Calculated properties

Compound  Space group  Theory  Result
Li2U3O7(PO4)2  I41/amd  r2SCAN shifted to the HSE06 gap + spin-orbit coupling  long-wavelength limit of the optical refractive index n_∞ 1.76; ε_inf 3.09; n(589 nm) 1.79; long-wavelength birefringence 0.096; Δn(589 nm) 0.109; Abbe number (ν_d) 33
TlBi(SO4)2  R-3  r2SCAN  minimum sulfur–oxygen bond distance d_min 1.45 Å; minimum bismuth–oxygen bond distance d_min 2.36 Å; minimum thallium–oxygen bond distance d_min 3.04 Å
C10H16BrCuN4S2  C2/c, #15  r2SCAN+rVV10 shifted to the HSE06 gap  refractive index at 589 nm nearly parallel to a* 1.75; refractive index n along [010] at λ = 589 nm 1.80; 589 nm refractive index for polarization 8° off the c-axis 1.89
KBa4U3O12  Im-3m, #229  r2SCAN+U  absolute local spin moment on U including SOC 0.77 Bohr magnetons
CrSO4·5H2O  P-1, #2  r2SCAN+U+rVV10  K_0 36 GPa
C14H26Cu2N4O10  P-1, #2  r2SCAN+rVV10  elastic stiffness constant C45 -4.7 GPa; elastic stiffness constant C46 -3.4 GPa; elastic stiffness constant C56 -0.7 GPa
V6FeRu  Pm-3, #200  r2SCAN  NN V–V separation 2.32 Å; minimum vanadium–iron bond distance d_min 2.62 Å; minimum vanadium–ruthenium bond distance d_min 2.63 Å
LaNi2Zn10  Fmmm, #69  r2SCAN  unscreened intraband plasma energy 4.42 eV; smallest eigenvalue of the unscreened plasma frequency tensor 4.36 eV; lowest bulk plasmon energy 12.76 eV; plasmonic figure of merit −ε′/ε″ at 633 nm 0.26; solar-weighted absorptance of an optically thick sample 32 %; visible light transmittance of a 10 nm film 18 %